Simulation summary

In3Pt3Sn2 (space group Pmm2, orthorhombic) by revPBE (remark: doubtful: it includes the strain energy of another functional's geometry) → E_f -0.2 eV/atom